Simulation summary

DFT (r2SCAN) predicts that BaSn(AsO4)2 (C2/m) has a static dielectric constant of 12. DFT (r2SCAN) gives Bi6TiO16P2 (C2) a static dielectric constant of 37. DFT (r2SCAN) predicts that Bi2PdFeZr2 (I-42d) has a static dielectric constant of 33. DFT (r2SCAN) predicts that 8H-silicon carbide has a static dielectric constant of 10. When SiC (phase not stated) is measured, the static permittivity is 9.7 (298 K). r²SCAN and HSE06 predicts that AlCu2YSr2O7 (Ima2) has a static dielectric constant of 14. DFT (r2SCAN) predicts that CaAl2SiO6 (Cc) has a static dielectric constant of 9. DFT (r2SCAN) predicts that Y3PO3 (C2/m) has a static dielectric constant of 25. r²SCAN and r²SCAN+rVV10 predicts that TiAg2Cs2S4 (P4_2/mcm) has a static dielectric constant of 7. r²SCAN and r²SCAN+rVV10 predicts that Mg2Cs3Cl7 (I4/mmm) has a static dielectric constant of 6. DFT (r2SCAN) gives AgSr3SbO6 (R-3c) a static dielectric constant of 14. r²SCAN and r²SCAN+rVV10 gives copper aluminum ditelluride (Pm) a static dielectric constant of 10. r²SCAN+rVV10 and HSE06 predicts that C13H14Cl2CoN2 (Imm2) has a static dielectric constant of 4.